Calculated properties

## 6-atom cobalt nucleus on the graphene surface, lowest form found, unreacted with the surface
rev-vdW-DF2 results
remark: the same calculation in r2SCAN+rVV10 missed its lab check
Eb/n relative to isolated adatoms (positive = attractive): 1.81 eV
E_(N−1) + E1 − EN (adsorbed clusters and isolated adatom): 3.10 eV
E_form per atom (vs. bulk metal): 2.21 eV
binding energy per atom relative to free atoms (positive = bound): 2.96 eV
ΔE of fission into supported clusters of size 4 and 2: 3.20 eV
ΔE of fission into supported clusters of size 3 and 3: 3.40 eV

## methylated amorphous SiO2 (a model of SiOCH), with 2.8 Si-CH3 and 1.4 OH per nm², reaction O-H* + Hf(MeCp)2Me(OMe) → O-Hf(MeCp)2(OMe)* + CH4 (Hf(MeCp)2Me(OMe) = methoxo(methyl)bis(methylcyclopentadienyl)hafnium), 1.45 nm² cell
r²SCAN+rVV10 results
remark: one patch of a glass that a learned potential made; the slab may have a lower form
atoms-in-molecules (AIM) charge of the reacting H atom at the transition state: 0.53 e
atoms-in-molecules (AIM) charge of the reacting Hf atom at the transition state: 2.34 e
atoms-in-molecules (AIM) charge of the reacting C atom at the transition state: -0.49 e

## tetragonal Al3Ti [I4/mmm], F bound to the Ti vacancy
PBEsol on rescaled r²SCAN geometries results
remark: not checked against measurements
log10 of the vacancy concentration per host atom required to trap 50% of the F at 100 °C: -23.3
log10 of the vacancy concentration per host atom required to trap 50% of the F at 400 °C: -13.4
log10 of the vacancy concentration per host atom required to trap 50% of the F at 800 °C: -8.9

## TaF4* + NH* formation from Ta(NH)F4* on the (10-11) plane of ε-TaN with a terminating N layer
harmonic transition-state theory on rev-vdW-DF2 results
remark: this method missed its lab check on barriers
log₁₀ of the forward rate constant kf (s⁻¹) at 200 °C: 8.4
log₁₀ of the forward rate constant kf (s⁻¹) at 300 °C: 9.3
log₁₀ of the forward rate constant kf (s⁻¹) at 400 °C: 9.9
log10 of the reverse reaction rate per site in s⁻¹ at unit coverages and 300 °C: 5.1

## anatase (O2Ti), aluminum replacing titanium (Al_Ti), charge +1, spin 1, about Cs symmetry, nucleus: Al with 6 O at 1.87 to 2.06 Å, part of the defect, 1.98 Å from the atom with the most spin
DD-PBE0 on HSE06 geometries results
remark: a lower, rearranged state exists
spin-up minus spin-down electron count in the atom's Voronoi cell: -0.011 electrons

## gaseous ClCO, name: chloroformyl radical
CCSD(T)//ωB97X-D3(BJ) results
first adiabatic ionization energy: 8.32 eV

## gas-phase reaction PCl2(OMe) → PCl2 + OMe
a collision-limit estimate on r²SCAN-D4//PBE0-D3(BJ) results
remark: not checked against measurements
common logarithm of an upper bound on the high-pressure-limit rate constant in s⁻¹ at 200 °C: -18.1
common logarithm of an upper bound on the high-pressure-limit rate constant in s⁻¹ at 300 °C: -11.6
common logarithm of an upper bound on the high-pressure-limit rate constant in s⁻¹ at 400 °C: -7.1

## aqueous cleavage of the Si-H bond of Si(OSiH3)3-H (a cluster model of silicon's native oxide) by water (helped by H3PO4), 3 further explicit waters, etchant at 1 mol/L, associative path
LC-ωPBE-D3(BJ)/SMD//B3LYP-D4 results
remark: this method missed its lab check
ΔG‡ at 25 °C (maximum rise in G from the reactants or any prior minimum): 108.3 kJ/mol
log10 of the Eyring rate constant per bond (s⁻¹) at 25 °C and 1 M etchant: -6.2

## an O vacancy with added 2 H near the interface of amorphous SiO2 on amorphous InGaZnO4 (model 2), 1.3 Å into the amorphous InGaZnO4 from interface 2
HISS results
remark: one site in one model; the glass itself may hold the carrier; the passivant doesn't stay bonded at the defect; an unsure charge correction; the same calculation in HSE06 missed its lab check
thermodynamic charge-state transition energy (+4/+2) measured from the valence band top of amorphous InGaZnO4: 2.94 eV

## a-In–Ga–Zn–O with cation ratio In:Ga:Zn = 1:1:2, O atom (bonded to 2 In and 2 Zn; 2.92 Å from the defect) at an O vacancy holding two H (charge +2; as one H on metal and a hydroxyl; the missing O was bonded to 1 In and 3 Zn; nearest metals Zn at 2.0 Å, Zn at 2.0 Å, In at 2.1 Å, Zn at 2.4 Å and Zn at 3.6 Å)
r²SCAN results
remark: such values missed their lab check; a learned potential made the glass
¹⁷O quadrupolar coupling constant C_Q: -3.33 MHz
EFG tensor asymmetry: 0.69

## intermediate in the gas-phase exchange of ligands between TiF4 and Al(CH3)2Cl to give TiClF3 and Al(CH3)2F, singlet, with both the old and the new bonds
ωB97M-V//ωB97X-D3(BJ) results
remark: not checked against measurements
H − H(separated reactants) at 298 K: -85.6 kJ/mol

## single gas-phase pair of neutral Zn and Hf atoms, lowest electronic state found, relative to the separate atoms
scalar-relativistic PBE0 results
remark: not checked against measurements; lacks spin-orbit coupling, which matters here
interaction energy at a separation of 1 Å: 156.2 eV
interaction energy at a separation of 1.1 Å: 98.65 eV
interaction energy at a separation of 1.2 Å: 63.24 eV
interaction energy at a separation of 1.3 Å: 41.12 eV
interaction energy at a separation of 1.4 Å: 27.23 eV
interaction energy at a separation of 1.5 Å: 18.35 eV

## MoO2Cl2 adsorbed on Si-terminated t-MoSi2(112)
detailed balance with unit sticking on RPBE//rev-vdW-DF2 results
remark: the same calculation in rev-vdW-DF2 missed its lab check on binding energies; some starts fell apart, so it may be short-lived
lg(k_des/s⁻¹) at T = 200 °C: 4.1
lg(k_des/s⁻¹) at T = 300 °C: 6.5
lg(k_des/s⁻¹) at T = 400 °C: 8.2

## the reaction CH3N(C)CH3* → CH3N(C)CH2* + H* on Al/Co-terminated CoAl(110)
r²SCAN+rVV10//rev-vdW-DF2 results
remark: not checked against measurements; the slab's lower magnetic state isn't used
reaction energy relative to isolated adsorbed species, without coadsorbate interactions: 0.26 eV

## gas-phase reaction GeCl → Ge + Cl
r²SCAN-D4//PBE0-D3(BJ) results
BDE_298: 399.6 kJ/mol

## low-density non-crystalline InGaZnO4 (mass density 4.75 g/cm³), O atom (neighbours Zn at 1.82 Å (which has 3 O), Ga at 1.84 Å (4 O), Zn at 1.94 Å (4 O); 2.92 Å from the defect) at an O vacancy holding one H (charge -1; as H on metal; the missing O was bonded to 1 Ga and 2 Zn; nearest metals Ga at 1.8 Å, Zn at 2.3 Å, Zn at 2.7 Å, In at 3.1 Å and Ga at 3.8 Å)
r²SCAN results
remark: not checked against measurements; a learned potential made the glass; metals trap two of the electrons, and in HSE06 such forms are almost never as stable as charge +1; without the cell's charged background, about 0.2 eV higher per unit of positive charge; with the core hole its sign may differ
ΔEB(O 1s, initial state) with respect to the pristine-film O average: -0.20 eV
ΔEB(O 1s, initial state) with respect to the same site in the defect-free cell: -0.95 eV

## clean Mo(110), ordered monolayer of the phosphonic acid C12H27O3P (R-PO(OH)2 → RPO3* + H2, R = dodecyl), 3.58 molecules per nm², 1 per cell
rev-vdW-DF2 results
remark: not checked against measurements
ΔE_rxn per molecule (vs uncoated surface + gas, negative if favourable): -4.26 eV
grafting energy per unit area from the vapour onto the ungrafted surface (negative = favourable): -15.2 eV/nm²
φ (uncoated substrate): 4.86 eV

## gaseous BCl(NMe2)2, name: chlorobis(dimethylamino)borane
binary-encounter-Bethe (BEB) theory on Hartree-Fock orbitals with an ωB97M-V threshold results
remark: not checked against measurements
peak total electron-impact ionisation cross-section: 19.9 Å²
electron energy at the peak of the ionisation cross section: 76 eV

## diamond cubic Si [Fd-3m], Cl on Si's site, net spin 0 μB at charge +1 and 1 μB at charge 0
HISS results
remark: the spin is unsure; may be a broken-symmetry spin state; such values missed their lab check
Eem for electron capture at q = +1 (vertical, if radiative): 0.30 eV
vertical photoionisation energy for electron release from charge state 0: 0.79 eV
classical (Franck-Condon) emission energy for radiative hole capture at charge 0: 0.63 eV
vertical photoionization energy for hole emission from charge state +1: 1.13 eV

## (110)-oriented cubic AlPd surface [P2_13], outer planes as cut: AlPd/Al/Al/AlPd at depths of 0.0/0.7/1.1/1.7 Å
RPBE//rev-vdW-DF2 results
remark: not checked against measurements
surface energy (at mid-range chemical potentials): 1.59 J/m^2

## polar orthorhombic O2Zr, phosphorus replacing oxygen (P_O), on the 4a site with 3 Zr + 1 O neighbours at a mean 2.23 Å
r²SCAN results
QTAIM charge of the P atom with the defect in the +5 charge state: 2.32 e
QTAIM charge of the P atom with the defect in the +3 charge state: 1.10 e
QTAIM charge of the P atom with the defect in the +1 charge state: -0.22 e
QTAIM charge of the P atom with the defect in the -1 charge state: -1.32 e

## gas-phase dissociation AlMe(OSiH3)⁺ → Al(OSiH3)⁺ + CH3
ωB97M-V//ωB97X-D3(BJ) results
remark: not checked against measurements
ΔE_diss(0 K): 3.83 eV

## W-W contact between bcc (110) faces with interfacial B at 3.5 at/nm², listed from the bottom up, close-packed rows parallel
RPBE results
remark: the same calculation in r2SCAN missed its lab check; an idealized interface
work of separation at the weakest cut: 5.59 J/m^2

## gas-phase reaction MoF6 + Si(OH)(NH2)3 → Mo(OSi(NH2)3)F5 + HF, second reactant: a molecular model of a silanol on nitride; surface modeled: silicon nitride
transition-state theory with Eckart tunneling on ωB97M-V//ωB97X-D3(BJ) results
remark: not checked against measurements
log10 k at 100 °C (high-pressure limit, k in cm³ molecule⁻¹ s⁻¹): -20.7
log10 k at 200 °C (high-pressure limit, k in cm³ molecule⁻¹ s⁻¹): -19.7
log10 k at 300 °C (high-pressure limit, k in cm³ molecule⁻¹ s⁻¹): -18.9
log10 k at 400 °C (high-pressure limit, k in cm³ molecule⁻¹ s⁻¹): -18.4

## clean (0001) face of α-phase Al2O3, band of the C-H stretch of CH3 bonded to N (the highest in wavenumber of 3 such; one mode per cell) at the reacting site after the step SiMe3(NMe2) → SiMe3* + NMe2*, 1.4 nm² cell
r²SCAN+rVV10 results
remark: not checked against measurements; the product may have lower forms
IR intensity per cell from the dynamic dipole normal to the surface: 7.5 km/mol

## aqueous conversion of [Cd(H2O2)(OH)2(H2O)2] (distorted square pyramidal, singlet, ligand bound by 1 OH, protonated at O and coordinated O) to [Cd(HO2)(OH)(H2O)3] (square pyramidal, singlet, ligand bound by 1 O, protonated at O), balanced by liquid water; ligand, in any protonation state: peroxide
r²SCAN-D4/SMD//B3LYP-D4 with no outer waters results
remark: not checked against measurements
ΔG°(25 °C): -1.4 kJ/mol

## gas-phase dissociative electron attachment e⁻ + GeMe3(OAc) → GeMe3⁻ + OAc
ωB97M-V//ωB97X-D3(BJ) results
remark: not checked against measurements
thermochemical threshold at 0 K: 3.29 eV

## 3L-WSe2 in the AbA-BcB-AbA configuration, sites lettered from the bottom, anions in capitals
LDA results
remark: not checked against measurements; the LDA lacks long-range dispersion
binding energy per interface between layers: 12.50 meV/Å^2

## gas-phase reaction WOF2 → WOF + F
optB88-vdW//PBE0-D3(BJ) results
ΔH_298K of reaction: 619.8 kJ/mol

## Si-terminated TaSi2(10-12) with one Ta atom 0.8 Å below the surface replaced by Ge, Ge relaxes off the site
RPBE on rescaled rev-vdW-DF2 geometries results
remark: the same calculation in rev-vdW-DF2 missed its lab check on pure metals; a host atom moved far off its site
formation energy of substitutional Ge on the Ta site (referenced to the elemental solids): 2.08 eV
segregation energy E_seg with respect to the same type of site at a depth of 4.2 Å (negative if this site is favoured): -2.22 eV

## wurtzite Al0.83Sc0.17N with La on 12.5% of the cation sites, stress-free, one quasi-random Al34Sc8La6N48 cell, uniform polarization reversal through the layered hexagonal structure
r²SCAN+rVV10 results
mean displacement of the anion sublattice relative to the cation sublattice: 1.137 Å
effective charge of an anion over its travel: -2.98 e

## one Fe atom on free-standing graphene with a six-atom hole (one ring)
RPBE on r²SCAN+rVV10 geometries results
remark: the same calculation in r2SCAN+rVV10 missed its lab check
depth of the deepest binding site below the free-atom energy (positive if bound): 6.14 eV
energy at the most stable site relative to an adatom on the pristine sheet: -6.16 eV